Computed values

- 0.5 ML O(3-fold hollow)/Mo(110)-(2×1), surface Mo atom (bonded to O and 10 Mo, and to O of the adsorbate; 1.1 Å below the adsorbate-free surface's top heavy atom) beside reacted acetylacetone (enol) (split into C5H7O2 (on Mo) and H (on Mo)), surface coverage 0.89 nm⁻²: r²SCAN on r²SCAN+rVV10 geometries (remark: other products may be lower) ground-state Bader charge of Mo 0.51 e, QTAIM charge of Mo in the presence of the core hole, including the hole's charge 0.06 e